Computed values

cubic ordered Ga0.75Al0.25P [P-43m], substitutional Ta impurity at the Al site, alloy with an ordered atomic arrangement
functional: r2SCAN with HSE06 band edges
zero-phonon transition energy for electron capture by the q = +1 defect: 1.33 eV
relaxation energy for electron capture in charge state +1: 0.11 eV
emission FWHM at 300 K for electron capture in charge state +1: 0.17 eV

amorphous In-Ga oxide (In:Ga = 1:1), Ga atom (neighbours O at 1.86, 1.89, 1.97 and 2.16 Å; H at 1.65 Å; nearest metal In at 2.90 Å; 1.65 Å from the defect) at an O vacancy holding two H (charge 0; as two H on metals; the missing O was bonded to 2 In and 2 Ga; nearest metals Ga at 2.2 Å, Ga at 2.2 Å, In at 2.3 Å, In at 2.8 Å and In at 3.4 Å)
functional: HSE06 on r2SCAN geometries
remark: such values missed their lab check; a learned potential made the glass
gallium-71 quadrupolar coupling C_Q: -23.6 MHz
η_Q: 0.73

reaction star-C4* → CCC* + C* on Al/Co-terminated CoAl(110), star-C4: three bare carbon atoms around a fourth
functional: r2SCAN+rVV10//rev-vdW-DF2
remark: not checked against measurements; the energy of spin polarization is rev-vdW-DF2's; the program warned about an electronic state; the slab's lower magnetic state isn't used
reaction energy with each species adsorbed separately: -1.53 eV

AlN(0001) with 3/4 ML of F (1 ML = one per top-layer Al atom), Ti atom (bonded to 4 Cl, and to 2 F of the surface) of intact adsorbed TiCl4, adsorption density 1.00 nm⁻²
functional: PBEsol ΔSCF on r2SCAN+rVV10 geometries
remark: not checked against measurements; the slab has an unscreened polarization field; a bond of the surface opens; less sure, as electrons probably drifted into a level that the hole pulls down; less sure for a transition metal in a compound
E_B(Ti 2p3/2) − E_B(Ti 2p3/2 of Ti bonded to 4 Cl in gas-phase TiCl4): -0.12 eV

Ti substituted for one Si atom 5.4 Å below the Si-terminated C49-TiSi2(021) surface, a < c < b axis convention
functional: rev-vdW-DF2
remark: this method missed its lab check on pure metals; the real surface would probably be partly covered by its own adatoms
substitution energy of Ti for Si relative to bulk Ti and bulk Si: 0.60 eV

carbon-doped oxide (SiCOH) with one CH3 for every three Si (amorphous Si30C10O55H30 model), reaction Si-O + HBr → Si-Br + H-O of one molecule with one Si-O bond, for the bond that gave the lowest TS in the search
functional: r2SCAN on r2SCAN+rVV10 geometries
remark: barely checked against measurements; the glass is a bond-switching model; probably about 0.2 eV too low, to judge by coupled cluster on molecules; the attacked bond doesn't fully break
activation energy relative to the molecule's lowest-energy state next to the bond: 1.15 eV

alpha-quartz silicon(IV) oxide [P3221], interstitial F, total magnetic moment 0 μB for q = +1 and 1 μB for q = 0, metastable configuration at q = 0
functional: hybrid DFT (HSE06)
remark: the same atoms are lower as another defect; a lower electronic state was found; such values missed their lab check
energy released on relaxing charge state +1 from the equilibrium geometry of charge state 0 to its own: 2.35 eV
mean number of phonons emitted (Huang–Rhys factor) on relaxing in charge state +1 from the charge 0 geometry: 30
effective harmonic phonon energy of the q = +1 potential energy curve in the +1/0 configuration coordinate diagram: 73 meV
energy released on relaxing charge state 0 from the equilibrium geometry of charge state +1 to its own: 4.68 eV
mean number of phonons emitted (Huang–Rhys factor) on relaxing in charge state 0 from the charge +1 geometry: 98
effective harmonic phonon energy of the q = 0 potential energy curve in the +1/0 configuration coordinate diagram: 46 meV

uncovered (110) face of tungsten, S atom (bonded to 2 H, and to 2 W of the surface) of intact adsorbed H2S, adsorption density 0.88 nm⁻²
functional: r2SCAN ΔSCF on r2SCAN+rVV10 geometries
remark: its lab check passed, but had no case like this; at best metastable, as a reacted form is lower
S 2p3/2 core-level binding energy relative to E_F (calibrated against one experimental peak): 164.31 eV

gallium monophosphide (GaP), substitutional O impurity at the P site neighboring a substitutional N impurity at the P site, charge 0, Cs symmetry, local vibrational mode: the 2nd highest of 5
functional: RPBE at r2SCAN's lattice
harmonic vibrational frequency (64-site supercell, single k-point): 475 cm⁻¹

F on O's site in amorphous In-Ga-Zn oxide (In:Ga:Zn = 3:1:1), at an O site originally bonded to Ga at 1.85 Å, Ga at 1.95 Å, In at 2.16 Å
functional: HISS
remark: a learned potential made the glass; not checked against measurements; one site in one model
Fermi level, counted upwards from the conduction band minimum, at which the ion takes two electrons and parts into a neutral O vacancy and a distant ion (charge +1): 1.04 eV

bare Co(0001), band of the symmetric Co-Mo stretch of Mo bonded to Cl, four Co and two O (mixed with the motion of the slab's own bonds; one mode per cell) at the reacting site after the step MoO2Cl2 → MoO2Cl* + Cl*, 0.8 nm² cell
functional: r2SCAN+rVV10
remark: not checked against measurements; the product may have lower forms; less sure, as it couples to atoms that were held
surface-normal component of the infrared intensity per cell: 0.5 km/mol

Ni impurity in the Σ5 (001) twist GB of fcc Cu, most stable solute configuration, Γ = 1/0.64 atoms/nm²
functional: DFT (r2SCAN)
shortest Ni-Cu distance from the solute: 2.46 Å
Bader partial charge of the Ni impurity atom: -0.08 e
Voronoi polyhedral volume of the Ni solute atom: 11.3 Å³

monoclinic diarsenic triselenide (As2Se3) [C2/m], interstitial K
functional: DD-RSH-CAM
remark: this charge state isn't settled
r_min(K–Se), charge state q = +1: 2.92 Å

ferroelectric LiNbO3 [R3c], interstitial K
functional: DFT (r2SCAN)
remark: this charge state isn't settled
r_min(K–O), charge state q = 0: 2.29 Å

CH3N(CH2)CHC(CH2)O adsorbed on Ni/Si-terminated NiSi(010) (axes b < a < c)
functional: rev-vdW-DF2
Bader net charge Q_ads: -1.74 e
ΔΦ upon adsorption (1 adsorbate per 1.16 nm²): -0.77 eV
highest harmonic vibrational frequency of the adsorbate: 3089 cm⁻¹

Zr on Mo's site in amorphous Mo2C, mean over sites
functional: PBEsol on r2SCAN geometries
remark: not checked against measurements; a learned potential made the glass; only 2 sites gave a value; sites were chosen for an easy hop of the host's atom
dopant–vacancy pair binding energy, adjacent Mo vacancy, positive if attractive: 0.54 eV
jump barrier into an adjacent molybdenum vacancy: 0.69 eV
excess activation energy of vacancy-mediated hopping over Mo's own (hop barrier difference less vacancy binding): -0.99 eV

4H-SiC [P63mc], Be on Si's site next to Ge on Si's site, 4H polytype, charge -1, spin 1/2, on the hexagonal site of Si and the hexagonal site of Si, about C1 symmetry, nucleus: Si with 4 C at 1.86 to 1.90 Å, 1.86 Å from the atom with the most spin
functional: hybrid DFT (HSE06)
remark: the isotropic part lacks core polarization
isotropic ²⁹Si hyperfine parameter A_iso: 28.4 MHz
axial component b of the ²⁹Si hyperfine tensor (A∥ = a + 2b): -1.37 MHz

thermal ALD of Ni2Al3 on Al-terminated Ni2Al3(10-11) from Ni(EtCp)2, then Al(CH3)3, then H2, doses: 10 Pa for 2 s then 100 Pa for 10 s then 100 Pa for 10 s, with 5 s purges
functional: a mean-field microkinetic model on RPBE//rev-vdW-DF2 (worse than guessing on published processes)
remark: this model missed its lab check; the model has no sink for the precursor's carbon, so any that stays limits growth; no growth of Ni2Al3; that may be false, as this functional puts deposition too far uphill
net Al loading per cycle at T = 100 °C: 0.00 atoms/nm²
net Ni loading per cycle at T = 100 °C: 0.00 atoms/nm²

CH3CN adsorbed on a silicon-terminated CoSi2(111) slab precovered with 2.7 cobalt atoms per nm², supercell area of 1.12 nm²
functional: rev-vdW-DF2
remark: this method missed its lab check on clean surfaces
E_ads (negative if bound): -1.33 eV
adsorption energy relative to that on the clean surface (positive = destabilized): -0.08 eV

monoclinic hafnium(IV) oxide [P21/c], substitutional Sn impurity at the Hf site neighboring a substitutional Si impurity at the Hf site, charge -1, spin 1/2, about C1 symmetry, nucleus: O with 3 Hf at 2.16 to 2.21 Å, 1 Sn at 2.28 Å and 1 O at 2.48 Å, 2.28 Å from the atom with the most spin
functional: hybrid DFT (HSE06)
remark: this charge is never the stable one
integrated p spin density inside the atomic PAW sphere: 0.087 electrons

unmodified NiAl (110) surface, ordered monolayer of the phosphonic acid C11H25O4P (R-PO(OH)2 → RPO3H* + ½ H2, R = 11-hydroxyundecyl), 4.33 × 10¹⁴ molecules/cm², 1 per cell
functional: optB88-vdW on rev-vdW-DF2 geometries
remark: this kind of calculation missed its lab check; such changes were mostly too negative; noisy by about 0.05 eV
WF shift vs. uncoated substrate: -1.81 eV

reaction Co(iPr-amd)2* → Co(iPr-amd)* + iPr-amd* on Co/Si-terminated CoSi(100) precovered with 10.2 H per nm², 1.56 nm² cell, iPr-amd: N,N'-diisopropylacetamidinate
functional: optB88-vdW//rev-vdW-DF2
remark: the same calculation in rev-vdW-DF2 missed its lab check on clean surfaces' barriers; the clean surface was searched harder than the layer; only an estimate, as no saddle converged; the clean surface's value is doubtful; it binds differently on the clean surface
coverage-induced shift of the transition-state energy from its clean-surface value, both relative to the gas phase: 2.04 eV

(OH + H)/Si(100)-(2×1) (one pair per dimer, all OH on one side of the row), F atom (bonded to Si; one of 2 alike) of intact adsorbed SiF2, adsorption density 0.85 nm⁻²
functional: r2SCAN on r2SCAN+rVV10 geometries
remark: the surface is metastable, as it has a lower form; at best metastable, as a reacted form is lower
ground-state Bader charge of F: -0.89 e
Q_Bader of F (final state, incl. core-hole charge): -0.07 e
adsorbate Bader electron gain in the core-hole state (overstates charge transfer): 0.12
range (max − min) of F 1s shifts over like atoms in the initial-state approximation: 0.17 eV

orthorhombic Hf0.5Zr0.5O2 between W(001) electrodes with 6.0 more O per nm², W atom (bonded to 12 W at 2.61 to 3.30 Å; 3.4 Å from the defect's centre; 1.5 Å into the electrode from the electrode's outer plane that the polarization points towards) at Al on W's site (0.6 Å outside the electrode's outer plane that the polarization points towards) in a stack
functional: r2SCAN ΔSCF
remark: atoms' shifts narrowly missed their lab check; one small model of the interface; the stack has a lower, rebuilt form
defect-induced shift in the W 4f binding energy of the same atom: 0.08 eV